Simulation summary

Q: What does DFT-PBE give for a (100) film of Al2Cu (about 13 Å thick)?
A: The unit cell dimension a is 2.785 Å, the b-axis length is 4.651 Å, the average distance from each atom to its closest neighbor is 2.633 Å and the thickness d from the bottommost to the topmost atom is 11.43 Å.

Task: estimate the PBE+D3(BJ) result for substitutional Nb on the W site (next to 6 S) in WSSe (P6̄m2) (1 in 8).
Answer: unit cell dimension a 3.240 Å, length of lattice vector c 12.32 Å, mean dopant-site bond length (CN = 6) 2.451 Å and relative change in volume per atom 0.401 %

Q: What does DFT-PBE give for titanium orthosilicate (TiSiO₄) (Cmmm) (under -2% of biaxial strain in the (001) plane (on the ordered crystal's own axes))?
A: The unit cell dimension a is 6.170 Å, the b-axis length is 6.233 Å and the length of lattice vector c is 2.840 Å.

Task: estimate the DFT-PBEsol result for substitutional S on the Br site in B1 lithium bromide (1 in 16).
Answer: unit cell dimension a 5.389 Å, mean dopant-site bond length (CN = 6) 2.557 Å and relative change in volume per atom -1.174 %